Calculated properties

| Compound | Space group | Method | Density of states within about 0.4 eV of the Fermi energy [states/eV per atom] |
|---|---|---|---|
| Ag3SF2 | C2/m | LDA | 0.263 |